First-principles data

At the r2SCAN+rVV10 with HSE06 band edges level, P42/mnm SnO2(100) on Fm-3m CaO(100) shows a valence band offset ΔE_v (positive if lower in the substrate) of -2.55 eV and a conduction band offset ΔE_c (positive if lower in the substrate) of -5.01 eV.
According to r2SCAN+rVV10 with HSE06 band edges, the rhombohedral nickel bromide (0001)/orthorhombic rubidium trisulfide (110) heterojunction has a valence band offset ΔE_v (positive if lower in the substrate) of -1.71 eV and a conduction band offset ΔE_c (positive if lower in the substrate) of -0.825 eV.
According to r2SCAN+rVV10 with HSE06 band edges, P21/c XeF3(010) on P21/c TaON(11-1) has a valence band offset ΔE_v (positive if lower in the substrate) of -1.69 eV and a conduction band offset ΔE_c (positive if lower in the substrate) of -0.531 eV.
At the r2SCAN+rVV10 with HSE06 band edges level, the cubic gallium antimonide (111)A/trigonal GST(0001) heterojunction shows a valence band offset ΔE_v (positive if lower in the substrate) of 0.441 eV and a conduction band offset ΔE_c (positive if lower in the substrate) of 0.723 eV.
At the r2SCAN+rVV10 with HSE06 band edges level, the hexagonal tungsten diselenide (0001)/orthorhombic magnesium germanium nitride (010) heterojunction shows a valence band offset ΔE_v (positive if lower in the substrate) of 1.29 eV and a conduction band offset ΔE_c (positive if lower in the substrate) of -1.46 eV.
At the r2SCAN+rVV10 with HSE06 band edges level, the cubic calcium pyrotantalate (110)/rhombohedral lanthanum aluminate (11-20) heterojunction shows a valence band offset ΔE_v (positive if lower in the substrate) of 1.46 eV and a conduction band offset ΔE_c (positive if lower in the substrate) of -0.0700 eV.
At the r2SCAN+rVV10 with HSE06 band edges level, the cubic strontium zirconate (100)/cubic silicon(110) heterojunction, coincidence cell 2 shows a valence band offset ΔE_v (positive if lower in the substrate) of -3.97 eV and a conduction band offset ΔE_c (positive if lower in the substrate) of -0.238 eV.
At the r2SCAN+rVV10 with HSE06 band edges level, the monoclinic indium tantalate (010)/monoclinic tantalum oxynitride (100) heterojunction shows a valence band offset ΔE_v (positive if lower in the substrate) of -1.76 eV and a conduction band offset ΔE_c (positive if lower in the substrate) of 0.526 eV.